Computed values

Task: estimate the PBEsol ΔSCF on HSE06 geometries result for an O atom (bonded to 2 Al at 1.71 to 2.11 Å and 1 Ga at 1.88 Å; 1.4 Å from the defect's centre; 0.8 Å into the amorphous Al2O3 from the interface) at an O vacancy (charge 0; at the interface) in a stack of Al2O3 on In0.5Ga0.5As(001) with cation termination (remark: atoms' shifts narrowly missed their lab check; one small model of the interface; the alloy is an ordered stand-in; includes a wider rearrangement of the stack; its carriers may lie in a trap of the stack's own; atoms move off their sites).
Answer: O 1s binding energy shift with respect to the same atom without the defect 0.15 eV, initial-state part of the defect-induced O 1s BE shift (same atom, with vs. without the defect) 0.83 eV and final-state relaxation contribution to the O 1s BE shift vs. the same atom with no defect -0.68 eV

Task: estimate the DFT (r2SCAN) result for polar orthorhombic (Pca21) Hf0.5Zr0.5O2 with Ti on 12.5% of the cation sites ((111) film at 0% biaxial strain, one quasi-random Hf14Zr14Ti4O64 cell, uniform polarization reversal with oxygen crossing the cation planes, through Pbcm) (remark: the same calculation in r2SCAN+rVV10 missed its lab check; real films switch at far lower fields).
Answer: theoretical intrinsic coercivity from the steepest slope of the polarization-reversal path, forward 13.9 MV/cm and intrinsic E_c from the steepest slope of the path (backward) 14.4 MV/cm